Simulation summary

1. barium thorate (R3̄c), gap: G0W0: the Bethe-Salpeter equation (on r2SCAN's bands) BSE binding energy of the lowest singlet exciton 0.319 eV, offset above S1 of the lowest singlet exciton that is not optically dark 0.000 meV
2. indium monosulfide (Pnnm), temperature: 300: derived from AMSET without the carriers' screening of phonons (r2SCAN's bands fitted to HSE06's, with spin-orbit coupling), and from the phonons' Boltzmann equation (r2SCAN) dimensionless figure of merit at 600 K, optimized over hole concentration, with the phonon thermal conductivity scaled from 300 K 0.12
3. potassium perrhenate (I4₁/a), temperature: 300: Boltzmann equation in PET-MAD, on a structure that the potential relaxed and DFT didn't coherence (tunnelling) conductivity normalised to total κL at 300 K (BTE, MLIP force constants) 21.31 %, τ_4ph⁻¹/τ_tot⁻¹ for heat-carrying phonons at T = 300 K (machine-learned potential, Boltzmann equation) 17.0 %, thermal-conductivity-weighted median phonon mean free path at 300 K from the BTE with a machine-learning interatomic potential 9.4 nm, phonon thermal conductivity along a at 300 K from the BTE with MLIP force constants 0.98 W/(m K), κ_lat along the b axis at 300 K from the phonon Boltzmann equation with a machine-learned potential 0.98 W/(m K), lattice thermal conductivity along the c axis at 300 K (BTE, MLIP) 0.93 W/(m K)
4. dinickel boride (Fddd): r²SCAN shear modulus of elasticity 107 GPa, tensile modulus 285 GPa